1. SiMe4 adsorbed on bare MgO(100), adsorbed without dissociation, 0.71/nm²: r2SCAN+rVV10 shortest nonbonded distance from adsorbate H to surface Mg 2.60 Å